[transition-state theory on RPBE with PBEsol's prefactor] isolated Rh adatom at an Ta-alloyed A-type step edge on Rh(111) (Ta in alternate edge sites) (remark: the same calculation in r2SCAN+rVV10 missed its lab check on barriers; the added element's arrangement is assumed): terrace hopping rate per path at 25 °C = 6.7e+08 s⁻¹, terrace hopping rate per path at 100 °C = 3.4e+09 s⁻¹, terrace hopping rate per path at 250 °C = 2.2e+10 s⁻¹, terrace hopping rate per path at 400 °C = 6.1e+10 s⁻¹
[transition-state theory on r2SCAN+rVV10 with PBEsol's prefactor] isolated Ru adatom at the A-type step (square microfacet) of Ru(0001), with every third edge site occupied by Sn (remark: this method missed its lab check on barriers; the adatom is metastable, as it's lower once it enters or rearranges the surface; functionals disagree on its spin; the slab's magnetism may be an artefact; the added element's arrangement is assumed): terrace hopping rate per path at 25 °C = 3700 s⁻¹, terrace hopping rate per path at 100 °C = 230000 s⁻¹, terrace hopping rate per path at 250 °C = 2.6e+07 s⁻¹, terrace hopping rate per path at 400 °C = 3.6e+08 s⁻¹
[transition-state theory on r2SCAN+rVV10] Ag adatom at a close-packed Cu(100) step (remark: this method missed its lab check on barriers): terrace hopping rate per path at 25 °C = 100000 s⁻¹, terrace hopping rate per path at 100 °C = 3e+06 s⁻¹, terrace hopping rate per path at 250 °C = 1.5e+08 s⁻¹, terrace hopping rate per path at 400 °C = 1.3e+09 s⁻¹
[transition-state theory on r2SCAN+rVV10 with PBEsol's prefactor] isolated Ir adatom at an Ru-alloyed B-type step edge on Ir(111) (Ru in alternate edge sites) (remark: this method missed its lab check on barriers; the slab's magnetism may be an artefact; the added element's arrangement is assumed): terrace hopping rate per path at 25 °C = 880000 s⁻¹, terrace hopping rate per path at 100 °C = 1.7e+07 s⁻¹, terrace hopping rate per path at 250 °C = 5.2e+08 s⁻¹, terrace hopping rate per path at 400 °C = 3.4e+09 s⁻¹